Relaxed structures from a DFT study of interstitial H in amorphous In2O3 (in cells of 150 atoms)

They can include metastable forms and reference structures, such as a clean host or a free molecule. Learned potentials proposed many of the starting structures, and made any amorphous part.

A periodic cell (HIn60O90, charge +1), relaxed in r2SCAN:
151
Lattice="12.608 0 0 0 12.608 0 0 0 12.608" pbc="T T T"
O 5.619 8.293 0.018
O 10.982 7.286 0.214
In 7.573 9.299 0.224
O 9.444 0.297 0.473
O 2.357 3.179 0.542
O 4.267 11.218 0.502
In 11.912 5.389 0.609
In 11.05 1.65 0.78
O 4.091 5.496 0.905
O 6.767 0.818 0.959
O 2.883 8.187 1.035
In 6.021 6.444 1.103
In 10.524 11.203 1.096
O 8.217 6.745 1.157
O 12.128 12.564 1.437
O 12.059 3.331 1.508
In 4.498 3.429 1.478
O 9.239 9.584 1.533
In 8.504 4.628 1.625
In 4.544 9.4 1.656
O 1.782 10.973 1.784
O 9.415 2.691 1.905
O 1.153 5.727 1.855
O 6.633 10.166 1.866
In 1.114 9.003 1.95
In 5.511 12.125 1.983
In 10.047 7.684 2.07
O 6.417 4.483 2.192
In 8.353 0.943 2.366
In 1.375 3.566 2.376
O 10.959 5.75 2.498
In 3.223 6.448 2.645
O 5.153 7.587 2.698
O 4.598 1.616 2.789
O 11.917 8.493 2.86
O 9.643 11.891 3.08
In 0.898 12.248 3.082
H 5.439 1.828 3.226
O 3.241 4.216 3.202
O 4.333 10.865 3.185
In 10.785 3.743 3.279
In 8.175 10.291 3.346
O 1.463 1.645 3.433
O 7.02 12.415 3.541
O 1.837 7.81 3.578
O 8.857 4.783 3.737
In 0.156 6.363 3.659
O 9.297 8.213 3.99
O 0.075 4.132 4.115
O 12.24 11.102 4.349
O 7.7 2.443 4.428
In 6.762 4.376 4.373
O 10.827 1.963 4.451
In 3.335 1.428 4.605
In 5.662 7.962 4.748
In 11.337 9.067 4.842
O 6.808 9.834 4.813
O 4.018 6.472 4.863
O 2.286 12.09 4.874
In 10.567 12.303 5.021
O 7.04 6.36 5.122
In 9.311 6.381 5.117
In 0.298 2.287 5.233
O 11.42 6.901 5.218
In 4.164 11.039 5.207
O 5.153 3.416 5.315
In 6.862 0.763 5.374
In 3.3 4.589 5.383
O 4.847 0.395 5.585
O 1.463 5.878 5.557
O 4.005 9.026 5.608
In 2.323 7.807 5.659
O 9.848 10.348 5.657
In 9.311 2.651 5.77
O 2.35 2.69 5.908
O 8.882 0.469 6.036
O 10.222 4.574 6.133
O 12.271 0.523 6.221
O 0.593 9.157 6.166
In 0.825 11.355 6.204
In 12.333 5.388 6.626
In 7.922 9.935 6.567
O 6.341 8.419 6.934
O 0.015 3.33 7.025
O 7.352 4.446 7.094
In 6.864 6.473 7.333
O 8.993 6.698 7.34
O 6.643 1.434 7.419
In 5.636 3.316 7.445
O 4.163 11.043 7.385
O 3.778 4.429 7.513
In 4.566 9.091 7.846
O 9.442 2.477 7.888
O 2.741 7.951 7.89
O 7.106 11.44 7.873
O 12.042 7.01 7.957
In 5.172 0.058 8.105
In 9.291 4.647 8.11
In 8.609 0.468 8.192
In 2.126 3.108 8.156
O 1.291 10.965 8.162
In 11.56 2.039 8.288
O 8.805 9.394 8.348
In 0.756 8.881 8.381
O 10.742 0.164 8.506
O 1.386 5.146 8.525
In 10.243 7.989 8.495
O 3.364 1.199 8.608
In 3.265 6.058 8.781
O 5.365 6.599 8.806
O 0.788 1.833 9.252
O 11.105 4.136 9.275
O 11.523 9.54 9.299
In 1.758 12.511 9.444
O 5.499 3.133 9.472
In 7.592 10.262 9.737
In 12.449 5.821 9.785
O 5.495 9.419 9.757
O 8.463 4.872 10.032
In 10.961 11.494 10.088
O 8.74 12.103 10.076
O 5.43 0.154 10.261
O 10.581 6.942 10.28
O 0.82 7.757 10.275
O 2.719 3.511 10.397
In 4.184 1.903 10.639
In 5.771 7.439 10.688
O 3.489 6.683 10.848
In 9.932 3.404 10.884
In 6.712 3.836 10.932
O 2.821 10.326 10.877
O 0.244 11.963 10.853
O 7.905 8.261 10.983
O 8.183 2.333 11.172
In 4.824 10.962 11.16
O 2.452 0.722 11.407
In 1.077 2.462 11.358
In 11.649 8.646 11.351
O 11.581 2.206 11.473
In 8.929 6.465 11.541
O 0.574 4.947 11.6
In 2.359 8.386 11.57
In 7.711 0.365 11.741
O 6.959 10.924 11.656
O 6.644 5.767 11.765
O 10.471 10.347 11.791
In 2.745 4.971 11.955
O 5.173 2.993 12.189
In 1.621 11.447 12.353
O 9.826 4.731 12.533
O 0.649 9.378 12.526

A periodic cell (HIn60O90, charge +1), relaxed in HSE06:
151
Lattice="12.608 0 0 0 12.608 0 0 0 12.608" pbc="T T T"
O 5.644 8.271 0.027
O 11.013 7.264 0.186
In 7.575 9.29 0.203
O 9.443 0.302 0.435
O 4.293 11.136 0.485
O 2.315 3.168 0.559
In 11.942 5.375 0.619
O 6.735 0.723 0.843
In 11.035 1.664 0.807
O 4.084 5.469 0.926
O 2.893 8.177 1.046
In 6.021 6.413 1.091
O 8.228 6.72 1.126
In 10.493 11.209 1.073
O 12.043 3.33 1.543
In 4.492 3.411 1.513
O 9.283 9.535 1.465
O 12.025 12.579 1.524
In 8.508 4.626 1.637
In 4.575 9.352 1.658
O 1.728 10.997 1.746
O 9.377 2.668 1.929
O 1.164 5.705 1.887
In 1.134 9.007 1.947
O 6.698 10.164 1.88
In 5.514 12.063 1.94
In 10.093 7.648 2.032
In 8.302 0.9 2.249
O 6.431 4.485 2.205
In 1.365 3.558 2.405
O 11.003 5.753 2.493
In 3.221 6.43 2.656
O 5.176 7.557 2.7
O 4.511 1.615 2.769
O 11.934 8.496 2.844
H 5.417 1.542 3.124
O 9.495 11.853 3.072
In 0.873 12.256 3.071
O 3.227 4.211 3.224
O 4.363 10.814 3.176
In 10.775 3.748 3.287
In 8.271 10.092 3.335
O 6.802 0.205 3.476
O 1.433 1.639 3.454
O 1.834 7.802 3.574
O 8.89 4.833 3.716
In 0.166 6.351 3.67
O 9.299 8.18 3.924
O 0.056 4.129 4.142
O 12.211 11.096 4.312
In 6.759 4.423 4.379
O 10.827 1.975 4.454
In 3.313 1.418 4.601
O 7.733 2.611 4.649
In 5.657 7.972 4.748
In 11.374 9.068 4.819
O 6.842 9.851 4.779
O 2.284 12.066 4.848
O 4.006 6.475 4.858
In 10.527 12.291 4.973
O 7.052 6.379 5.143
In 9.32 6.386 5.13
O 11.413 6.919 5.203
In 4.171 11.05 5.191
In 0.288 2.28 5.255
In 6.832 0.906 5.396
O 5.169 3.495 5.373
In 3.301 4.592 5.403
O 4.827 0.409 5.598
O 1.456 5.89 5.574
In 2.331 7.812 5.646
O 4.007 9.035 5.591
O 9.836 10.316 5.588
In 9.393 2.654 5.828
O 2.347 2.691 5.909
O 8.864 0.464 6.025
O 12.248 0.484 6.151
O 10.224 4.604 6.185
O 0.596 9.17 6.153
In 0.814 11.358 6.174
In 7.917 9.979 6.549
In 12.326 5.389 6.628
O 6.341 8.455 6.902
O 12.607 3.325 7.041
O 7.314 4.532 7.261
O 9.001 6.718 7.344
In 6.873 6.538 7.352
O 4.206 11.032 7.365
O 6.618 1.454 7.454
In 5.638 3.356 7.487
O 3.759 4.439 7.545
In 4.571 9.085 7.843
O 9.433 2.493 7.923
O 2.737 7.966 7.871
O 7.127 11.454 7.868
O 12.043 7.007 7.952
In 5.162 0.064 8.095
O 1.295 10.987 8.132
In 8.625 0.47 8.172
In 2.134 3.117 8.183
In 9.267 4.672 8.151
O 8.803 9.386 8.314
In 11.55 2.116 8.374
In 0.763 8.902 8.365
O 10.764 0.228 8.544
In 10.253 7.999 8.489
O 3.355 1.196 8.615
O 1.386 5.142 8.556
In 3.247 6.086 8.781
O 5.329 6.69 8.786
O 0.792 1.848 9.27
O 11.09 4.145 9.316
O 11.529 9.549 9.276
In 1.752 12.533 9.416
O 5.488 3.132 9.508
O 5.516 9.414 9.745
In 7.599 10.255 9.7
In 12.456 5.843 9.793
O 8.755 12.088 10.039
O 8.483 4.874 10.092
In 10.998 11.499 10.064
O 5.41 0.13 10.246
O 0.827 7.783 10.247
O 10.588 6.965 10.271
O 2.711 3.475 10.431
In 4.192 1.886 10.657
In 5.787 7.437 10.687
O 0.281 11.944 10.835
In 9.929 3.408 10.925
O 3.473 6.653 10.856
O 2.859 10.265 10.881
In 6.704 3.822 10.96
O 7.91 8.232 10.983
In 4.845 10.938 11.143
O 8.186 2.334 11.178
In 11.67 8.65 11.341
O 2.468 0.692 11.402
In 1.1 2.419 11.388
O 11.601 2.228 11.516
O 0.592 5.008 11.61
In 8.957 6.461 11.551
In 2.364 8.346 11.576
O 6.984 10.892 11.615
In 7.722 0.344 11.672
O 6.599 5.753 11.753
O 10.535 10.37 11.771
In 2.751 4.94 11.965
O 5.153 2.989 12.217
In 1.669 11.394 12.306
O 0.676 9.34 12.519
O 9.841 4.722 12.565

A periodic cell (HIn60O90, charge -1), relaxed in r2SCAN:
151
Lattice="12.608 0 0 0 12.608 0 0 0 12.608" pbc="T T T"
O 11.023 7.27 0.235
In 7.512 9.304 0.157
O 2.312 3.094 0.444
O 4.147 11.241 0.433
O 9.432 0.147 0.544
In 12 5.358 0.611
In 11.056 1.52 0.788
O 6.706 0.866 0.892
O 4.171 5.4 1.024
In 6.044 6.407 1.071
O 8.236 6.656 1.116
O 2.877 8.127 1.106
In 10.578 11.015 1.283
O 12.102 3.252 1.47
O 9.067 9.508 1.542
O 12.096 12.487 1.521
In 4.667 3.254 1.621
In 8.562 4.549 1.578
In 4.518 9.413 1.638
O 6.502 10.267 1.706
O 9.476 2.63 1.828
O 1.781 10.916 1.774
O 1.234 5.64 1.895
In 1.034 8.981 1.93
In 5.338 12.253 1.959
In 10.045 7.673 2.075
O 6.505 4.428 2.163
In 1.444 3.449 2.31
In 8.277 0.938 2.352
O 11.089 5.778 2.511
In 3.211 6.438 2.611
O 11.651 9.118 2.589
O 4.439 1.462 2.662
O 5.22 7.594 2.658
O 9.586 11.845 3.127
In 0.915 12.183 3.086
In 10.847 3.668 3.205
O 3.274 4.046 3.223
In 7.975 10.395 3.214
O 4.286 10.838 3.17
O 1.403 1.579 3.422
O 6.929 12.308 3.489
O 1.637 7.799 3.575
O 8.977 4.74 3.685
In 0.242 6.146 3.739
O 7.741 2.258 4.037
O 9.363 8.097 4.025
O 0.124 4.027 4.08
In 6.892 4.246 4.308
O 12.231 11.157 4.419
In 3.39 1.403 4.458
O 10.837 1.952 4.475
O 3.952 6.432 4.707
In 5.682 7.862 4.718
O 6.833 9.719 4.742
In 11.327 9.087 4.763
O 2.281 12.057 4.879
In 10.53 12.294 5.036
In 9.415 6.31 5.144
In 6.796 0.837 5.24
In 0.35 2.229 5.227
O 7.047 6.226 5.188
O 11.532 6.946 5.167
In 4.139 10.977 5.192
O 5.269 3.431 5.357
In 3.361 4.529 5.353
O 4.828 0.343 5.595
O 1.503 5.816 5.593
In 2.257 7.809 5.636
O 4.001 8.935 5.562
In 9.278 2.664 5.699
O 2.43 2.626 5.85
O 9.913 10.329 5.752
O 8.833 0.495 5.98
H 7.877 3.766 6.02
O 10.36 4.606 6.202
O 0.588 9.174 6.157
In 0.815 11.367 6.228
O 12.255 0.544 6.303
In 7.954 9.925 6.497
In 12.382 5.358 6.716
O 6.362 8.436 6.854
O 0.106 3.274 7.02
O 6.636 1.437 7.342
O 9.036 6.661 7.332
O 4.192 10.946 7.348
In 6.892 6.553 7.371
In 5.666 3.331 7.469
O 3.779 4.423 7.507
O 2.667 7.933 7.849
In 4.567 8.987 7.839
O 7.142 11.437 7.806
O 9.468 2.451 7.878
In 5.134 0.046 7.985
O 7.155 4.655 7.976
O 12.054 7.029 7.968
In 8.607 0.461 8.142
In 2.131 3.048 8.107
In 11.565 1.974 8.214
In 9.294 4.614 8.156
O 1.298 10.954 8.173
O 8.728 9.296 8.323
In 0.746 8.88 8.39
O 10.736 0.106 8.53
O 3.308 1.151 8.525
O 1.343 5.114 8.497
In 10.251 7.99 8.49
O 5.192 6.849 8.7
In 3.189 6.05 8.763
O 0.747 1.823 9.274
O 11.127 4.106 9.266
O 11.51 9.543 9.322
In 1.703 12.524 9.442
O 5.498 2.963 9.486
O 5.542 9.423 9.718
In 7.574 10.293 9.668
In 12.445 5.79 9.819
O 5.355 0.07 10.145
O 8.741 12.1 10.062
O 8.603 4.848 10.185
In 10.962 11.497 10.171
O 2.73 3.438 10.281
O 10.607 6.963 10.286
O 0.841 7.7 10.267
In 4.159 1.801 10.605
In 5.773 7.437 10.644
In 6.75 3.833 10.815
In 9.995 3.365 10.932
O 3.517 6.543 10.864
O 2.873 10.13 10.861
O 0.291 11.847 10.886
O 7.904 8.212 10.976
In 4.815 10.915 11.114
O 8.191 2.324 11.215
In 1.028 2.552 11.342
O 2.463 0.673 11.359
In 11.677 8.64 11.356
O 11.55 2.062 11.468
O 0.538 4.819 11.564
In 9 6.461 11.578
In 2.382 8.223 11.608
O 6.942 10.931 11.592
O 6.556 5.74 11.688
In 7.783 0.328 11.777
In 3.204 4.683 11.909
O 10.507 10.319 11.878
O 4.99 3.188 12.129
In 1.775 11.363 12.327
O 0.717 9.288 12.495
O 9.937 4.715 12.572
O 5.574 8.266 12.586

A periodic cell (HIn60O90, charge -1), relaxed in HSE06:
151
Lattice="12.608 0 0 0 12.608 0 0 0 12.608" pbc="T T T"
In 7.518 9.307 0.131
O 10.986 7.26 0.219
O 2.255 3.147 0.408
O 4.182 11.225 0.419
O 9.458 0.154 0.549
In 11.989 5.346 0.63
In 11.069 1.529 0.809
O 6.755 0.826 0.898
O 4.175 5.354 1.12
In 6.045 6.388 1.075
O 8.225 6.614 1.113
O 2.88 8.15 1.107
In 10.571 11.019 1.28
O 12.106 3.26 1.501
O 9.065 9.5 1.528
In 8.572 4.535 1.61
In 4.549 9.411 1.607
O 12.06 12.492 1.56
In 4.72 3.217 1.673
O 6.524 10.274 1.676
O 1.755 10.948 1.736
O 9.488 2.621 1.859
In 1.03 9.02 1.928
In 5.365 12.225 1.948
O 1.284 5.616 1.952
In 10.051 7.674 2.071
O 6.527 4.404 2.189
In 1.458 3.437 2.313
In 8.285 0.939 2.373
O 11.121 5.79 2.51
O 4.458 1.394 2.612
In 3.199 6.536 2.578
O 5.242 7.611 2.638
O 11.646 9.129 2.571
O 9.576 11.843 3.13
In 0.897 12.18 3.087
In 10.867 3.672 3.224
In 7.97 10.407 3.19
O 4.322 10.798 3.155
O 3.298 3.752 3.304
O 1.366 1.565 3.43
O 6.938 12.301 3.5
O 1.605 7.834 3.57
O 9.005 4.741 3.701
In 0.26 6.141 3.752
O 9.409 8.059 4.021
O 7.717 2.258 4.052
O 0.131 4.03 4.101
In 6.909 4.258 4.333
In 3.382 1.489 4.391
O 12.219 11.142 4.416
O 10.829 1.976 4.497
O 3.924 6.399 4.61
In 5.679 7.864 4.697
In 11.325 9.084 4.747
O 6.912 9.648 4.717
O 2.256 12.041 4.856
In 10.525 12.286 5.038
In 6.778 0.834 5.241
In 0.348 2.227 5.244
O 7.035 6.236 5.187
In 9.443 6.305 5.162
O 11.557 6.95 5.168
In 4.095 10.995 5.157
O 5.289 3.497 5.401
In 3.361 4.53 5.353
O 4.791 0.372 5.531
O 3.994 8.926 5.527
O 1.515 5.838 5.608
In 2.242 7.83 5.629
In 9.275 2.668 5.705
O 9.921 10.317 5.755
O 2.422 2.634 5.866
O 8.834 0.508 5.976
H 7.906 3.797 6.033
O 10.364 4.625 6.237
O 0.595 9.184 6.17
In 0.808 11.373 6.217
O 12.241 0.528 6.276
In 7.962 9.908 6.489
In 12.388 5.368 6.716
O 6.341 8.432 6.84
O 0.097 3.28 7.029
O 6.593 1.436 7.326
O 9.022 6.666 7.338
O 4.236 10.941 7.292
In 6.884 6.559 7.36
In 5.659 3.346 7.496
O 3.77 4.442 7.518
O 2.677 7.945 7.846
In 4.57 8.99 7.827
O 7.174 11.449 7.764
O 9.447 2.46 7.874
In 5.09 0.064 7.95
O 7.146 4.671 7.989
O 12.037 7.034 7.962
In 8.621 0.468 8.124
In 2.128 3.067 8.104
In 9.272 4.623 8.172
O 1.302 10.984 8.165
In 11.545 2.036 8.251
O 8.697 9.278 8.332
In 0.744 8.902 8.384
O 3.279 1.171 8.512
O 1.335 5.126 8.509
In 10.24 7.998 8.491
O 10.749 0.163 8.572
O 5.19 6.856 8.715
In 3.18 6.063 8.777
O 0.736 1.872 9.294
O 11.088 4.107 9.274
O 11.501 9.549 9.31
In 1.665 12.568 9.437
O 5.505 2.95 9.511
In 7.549 10.345 9.62
O 5.555 9.423 9.703
In 12.428 5.816 9.801
O 8.738 12.115 10.042
O 5.298 0.036 10.088
O 8.592 4.865 10.225
O 0.835 7.722 10.244
In 10.976 11.497 10.161
O 2.747 3.454 10.292
O 10.613 6.984 10.278
In 4.14 1.78 10.586
In 5.804 7.431 10.642
In 6.758 3.816 10.832
O 3.483 6.51 10.885
O 2.896 10.085 10.893
O 0.302 11.822 10.874
In 9.992 3.378 10.959
O 7.905 8.151 11.013
In 4.82 10.905 11.099
O 8.199 2.325 11.226
O 2.475 0.648 11.336
In 1.006 2.65 11.332
In 11.677 8.645 11.352
O 11.55 2.091 11.501
O 0.409 4.829 11.543
In 9.058 6.464 11.609
In 2.37 8.195 11.606
O 6.959 10.93 11.56
O 6.411 5.687 11.691
In 7.837 0.321 11.791
In 3.35 4.636 11.924
O 10.534 10.332 11.873
O 4.987 3.134 12.17
In 1.802 11.354 12.293
O 0.718 9.244 12.496
O 9.93 4.7 12.603
O 5.59 8.25 12.581

A periodic cell (HIn60O90, charge +1), relaxed in r2SCAN:
151
Lattice="12.608 0 0 0 12.608 0 0 0 12.608" pbc="T T T"
O 5.649 8.273 0.011
O 11.099 7.235 0.175
In 7.609 9.269 0.221
O 9.411 0.264 0.472
O 2.328 3.148 0.514
O 4.274 11.193 0.495
In 11.971 5.33 0.582
In 11.016 1.632 0.768
O 4.131 5.427 0.929
O 6.75 0.777 1
O 2.957 8.199 1.046
In 10.516 11.186 1.035
In 6.044 6.415 1.085
O 8.268 6.719 1.109
O 12.071 3.293 1.491
O 9.367 9.501 1.464
O 12.066 12.541 1.452
In 4.543 3.321 1.556
In 8.543 4.599 1.597
In 4.667 9.416 1.681
O 1.192 5.695 1.844
O 1.778 10.988 1.783
O 9.409 2.646 1.899
O 6.758 10.075 1.926
In 10.15 7.606 2.005
In 1.179 8.991 1.95
In 5.216 12.362 1.969
O 6.461 4.48 2.17
In 8.302 0.891 2.384
In 1.397 3.531 2.365
O 11.01 5.704 2.472
In 3.261 6.422 2.632
O 4.365 1.553 2.681
O 5.196 7.561 2.7
O 11.975 8.463 2.86
O 9.494 11.858 3.096
In 0.851 12.243 3.069
O 3.247 4.208 3.233
O 4.384 10.866 3.212
In 10.806 3.701 3.256
In 8.379 9.988 3.335
O 1.369 1.634 3.428
O 1.882 7.778 3.573
O 6.742 12.464 3.645
O 8.894 4.771 3.715
In 0.199 6.322 3.651
O 9.34 8.122 3.914
H 6.672 11.527 3.96
O 0.077 4.117 4.111
O 7.769 2.428 4.317
In 6.792 4.377 4.322
O 10.831 1.919 4.433
O 12.185 11.118 4.354
In 3.346 1.441 4.491
In 5.689 7.982 4.73
In 11.412 9.04 4.838
O 6.851 9.963 4.754
O 4.073 6.451 4.893
O 2.235 12.088 4.853
In 10.492 12.291 5.01
In 9.351 6.337 5.112
O 7.081 6.365 5.093
In 0.315 2.269 5.227
O 11.446 6.879 5.205
In 4.079 11.056 5.236
O 5.262 3.374 5.35
In 6.683 1.049 5.399
In 3.339 4.56 5.382
O 1.491 5.859 5.546
In 2.365 7.78 5.65
O 4.032 9.026 5.587
O 9.818 10.284 5.553
O 4.755 0.407 5.68
In 9.335 2.619 5.747
O 2.386 2.667 5.876
O 8.771 0.462 6
O 10.24 4.544 6.125
O 0.62 9.158 6.142
O 12.226 0.534 6.247
In 0.786 11.374 6.205
In 12.369 5.371 6.627
In 7.913 10.018 6.558
O 6.392 8.449 6.855
O 0.041 3.309 7.018
O 7.376 4.464 7.108
In 6.897 6.497 7.294
O 9.024 6.692 7.324
O 4.144 10.999 7.412
O 6.615 1.47 7.483
In 5.652 3.374 7.511
O 3.783 4.423 7.51
In 4.607 9.05 7.837
O 9.453 2.453 7.866
O 12.063 7.005 7.943
O 2.753 7.94 7.869
O 7.076 11.444 7.908
In 5.141 0.044 8.098
In 2.13 3.081 8.146
In 9.315 4.634 8.104
O 1.276 10.966 8.15
In 8.575 0.464 8.178
In 11.571 1.974 8.231
O 8.837 9.429 8.314
In 0.786 8.868 8.367
O 10.709 0.113 8.46
O 1.391 5.132 8.503
In 10.258 7.995 8.475
O 3.358 1.185 8.623
O 5.357 6.682 8.734
In 3.262 6.052 8.776
O 0.774 1.809 9.244
O 11.117 4.12 9.258
O 11.554 9.521 9.274
In 1.755 12.498 9.446
O 5.475 3.177 9.519
O 5.528 9.405 9.745
In 7.623 10.252 9.742
In 12.459 5.806 9.777
O 8.471 4.836 10.026
In 10.964 11.474 10.054
O 8.734 12.113 10.078
O 5.435 0.148 10.273
O 10.589 6.938 10.255
O 0.86 7.737 10.266
O 2.722 3.479 10.373
In 4.179 1.884 10.652
In 5.789 7.43 10.67
O 3.528 6.643 10.846
O 0.245 11.917 10.845
In 9.941 3.37 10.859
O 2.851 10.287 10.87
In 6.719 3.807 10.978
O 7.928 8.246 10.96
In 4.845 10.938 11.149
O 8.185 2.314 11.21
In 11.694 8.633 11.328
O 2.446 0.695 11.406
In 1.066 2.46 11.355
O 11.57 2.162 11.462
In 8.944 6.433 11.507
O 0.612 4.901 11.563
In 2.399 8.349 11.586
O 6.651 5.76 11.739
O 10.474 10.315 11.736
O 6.97 10.896 11.664
In 7.687 0.341 11.753
In 2.814 4.905 11.958
O 5.158 2.975 12.212
In 1.647 11.414 12.336
O 9.86 4.704 12.509
O 0.687 9.355 12.527

A periodic cell (HIn60O90, charge +1), relaxed in HSE06:
151
Lattice="12.608 0 0 0 12.608 0 0 0 12.608" pbc="T T T"
O 5.649 8.258 -0.001
O 11.084 7.225 0.164
In 7.61 9.254 0.203
O 9.431 0.258 0.46
O 2.288 3.158 0.522
O 4.315 11.183 0.495
In 11.97 5.331 0.596
In 11.019 1.64 0.794
O 4.113 5.42 0.926
O 6.766 0.716 0.977
In 10.525 11.179 1.021
In 6.034 6.406 1.075
O 8.262 6.697 1.102
O 2.961 8.21 1.053
O 9.381 9.495 1.434
O 12.054 3.299 1.521
O 12.028 12.549 1.486
In 4.521 3.335 1.551
In 8.533 4.593 1.618
In 4.687 9.412 1.677
O 1.744 10.999 1.748
O 9.388 2.622 1.925
O 1.182 5.688 1.859
In 1.186 8.994 1.947
O 6.779 10.008 1.919
In 10.158 7.602 1.996
In 5.192 12.392 1.958
O 6.458 4.484 2.179
In 8.317 0.838 2.336
In 1.384 3.535 2.384
O 11.017 5.71 2.475
In 3.254 6.423 2.63
O 4.339 1.568 2.667
O 5.19 7.547 2.696
O 11.983 8.462 2.85
O 9.484 11.829 3.099
In 0.847 12.245 3.059
O 3.23 4.219 3.234
O 4.423 10.876 3.194
In 10.801 3.709 3.266
In 8.382 9.952 3.309
O 1.356 1.631 3.439
O 1.873 7.771 3.566
O 6.761 12.495 3.624
O 8.902 4.78 3.714
In 0.197 6.322 3.654
O 9.351 8.116 3.897
H 6.703 11.555 3.912
O 0.066 4.118 4.128
In 6.783 4.392 4.33
O 12.196 11.098 4.325
O 10.827 1.941 4.444
O 7.749 2.484 4.425
In 3.331 1.446 4.488
In 5.679 7.976 4.726
O 6.888 9.948 4.744
In 11.423 9.038 4.823
O 2.248 12.074 4.832
O 4.053 6.462 4.891
In 10.503 12.271 5.001
In 9.349 6.339 5.117
O 7.082 6.366 5.103
In 0.303 2.263 5.242
O 11.438 6.882 5.194
In 4.097 11.066 5.21
In 6.712 1.023 5.412
O 5.242 3.455 5.376
In 3.331 4.572 5.39
O 4.769 0.42 5.624
O 1.482 5.873 5.561
In 2.368 7.787 5.636
O 4.026 9.04 5.56
O 9.856 10.271 5.58
In 9.354 2.621 5.765
O 2.377 2.675 5.87
O 8.796 0.456 6.002
O 0.623 9.158 6.14
O 12.226 0.493 6.187
O 10.22 4.557 6.155
In 0.797 11.364 6.177
In 7.929 10.012 6.545
In 12.353 5.375 6.615
O 6.371 8.455 6.837
O 0.027 3.315 7.024
O 7.337 4.508 7.202
In 6.893 6.526 7.303
O 9.018 6.693 7.33
O 4.201 11.009 7.374
O 6.595 1.467 7.475
In 5.64 3.38 7.519
O 3.767 4.428 7.532
In 4.608 9.063 7.828
O 9.43 2.466 7.868
O 12.05 6.989 7.942
O 2.761 7.957 7.856
O 7.115 11.453 7.884
In 5.144 0.051 8.103
In 9.282 4.639 8.127
O 1.295 10.979 8.126
In 8.601 0.466 8.168
In 2.133 3.099 8.163
In 11.551 2.068 8.306
O 8.802 9.382 8.308
In 0.782 8.883 8.354
O 10.736 0.193 8.514
O 1.397 5.133 8.534
In 10.255 7.986 8.477
O 3.349 1.187 8.617
O 5.348 6.707 8.742
In 3.255 6.077 8.772
O 11.544 9.522 9.25
O 0.777 1.835 9.252
O 11.093 4.11 9.286
In 1.741 12.527 9.416
O 5.481 3.144 9.527
O 5.541 9.408 9.733
In 7.618 10.261 9.713
In 12.46 5.819 9.776
In 10.992 11.473 10.034
O 8.483 4.828 10.068
O 8.742 12.103 10.055
O 0.855 7.764 10.244
O 5.402 0.121 10.256
O 10.592 6.942 10.255
O 2.717 3.461 10.404
In 4.178 1.873 10.655
In 5.805 7.427 10.667
O 3.495 6.628 10.845
O 0.274 11.901 10.817
In 9.931 3.374 10.9
O 2.883 10.248 10.902
In 6.706 3.792 10.988
O 7.931 8.218 10.973
O 8.182 2.307 11.218
In 4.862 10.92 11.153
In 11.699 8.626 11.323
O 2.445 0.682 11.395
In 1.081 2.436 11.372
O 11.584 2.189 11.502
In 8.958 6.425 11.525
O 0.602 4.952 11.573
In 2.396 8.327 11.591
O 6.995 10.883 11.64
In 7.719 0.324 11.738
O 6.618 5.741 11.735
O 10.531 10.333 11.724
In 2.784 4.905 11.959
O 5.158 2.939 12.227
In 1.663 11.382 12.299
O 9.853 4.693 12.541
O 0.694 9.324 12.523
